* LiIn₂SbS₂ in I4̄m2, tetragonal: PET-OMat-S (machine-learned potential) formation energy -0.59 eV/atom